formula	symmetry	case	expt.	theory	remark	result
As5BaCo6Ni3	#194	-	-	PBE	-	maximum site-projected spin moment 0.220 μ_B
BrCrTe	#160	-	-	LDA	-	maximum site-projected spin moment 3.330 μ_B
F8InLi2Ni	#65	-	-	LDA	-	maximum site-projected spin moment 0.777 μ_B
sodium hexafluoroiridate(IV) (Na2IrF6)	#162	-	-	r2SCAN	-	maximum site-projected spin moment 0.605 μ_B
Mg2NiO3	#71	-	-	r2SCAN	-	maximum site-projected spin moment 1.608 μ_B
BaInNi4O7	#216	uudd state	-	AM05	-	maximum site-projected spin moment 1.214 μ_B; total energy relative to the ferromagnetically initialised calculation 46.52 meV per Ni atom
FeS6Sc3	#148	alternating spin-up and spin-down (0001) planes	-	HSE06	-	maximum site-projected spin moment 2.341 μ_B
MoO8SrV2	#12	-2.25% equibiaxial strain in (010)	-	HSE06	-	maximum site-projected spin moment 1.510 μ_B
Ti4IrCo	P4/mmm	-	-	MGGAC	doubtful	maximum site-projected spin moment 1.221 μ_B
C2FeO6Pb	#166	-	-	HSE06	-	maximum site-projected spin moment 3.700 μ_B
C4H12Br4CuN2	#15	12 GPa	-	PBEsol+D3(BJ)	-	maximum site-projected spin moment 0.390 μ_B
oxygen (O)	#136	2 GPa	-	LDA	-	maximum site-projected spin moment 0.543 μ_B
BiGdO2S	#8	-	-	r2SCAN	-	maximum site-projected spin moment 6.750 μ_B
C14H8Fe2N6O4S4	#2	4 GPa	-	r2SCAN+D3(BJ)	-	maximum site-projected spin moment 1.916 μ_B
Se7TeVW3	#156	-	-	HSE12s	-	maximum site-projected spin moment 1.519 μ_B
H4MnSb3NS6	R3	on the lattice of H4MnAs3NS6	-	PBEsol	-	maximum site-projected spin moment 4.143 μ_B
MgO5V2	#63	uniaxially strained by +2.4% along [001]	-	HSE12	-	maximum site-projected spin moment 1.040 μ_B
Ca3NiO6Ti	#167	-	-	r2SCAN	-	maximum site-projected spin moment 1.609 μ_B
F6MoPb	#149	uniaxially strained by +3% along [0001]	-	sX-LDA	-	maximum site-projected spin moment 1.807 μ_B
GdHO	#166	in the AcOH lattice	-	HSE06	-	maximum site-projected spin moment 6.856 μ_B
K2FeSe2	Ibam	-	-	HSE06	-	maximum site-projected spin moment 3.540 μ_B
CdCu2O4Sn	#5	-	-	r2SCAN+rVV10	-	maximum site-projected spin moment 0.570 μ_B
rhodochrosite (MnCO3)	R-3c	+1% uniaxial strain along [0001]	unstrained MnCO3 (calcite, R-3c): ordered moment = 5 μB (for Mn)	LDA	-	maximum site-projected spin moment 4.507 μ_B
Mg4NiO5	C2/m	spins up-up-down	-	HSE06	-	maximum site-projected spin moment 1.701 μ_B; total energy relative to the ferromagnetically initialised calculation 2.954 meV per Ni atom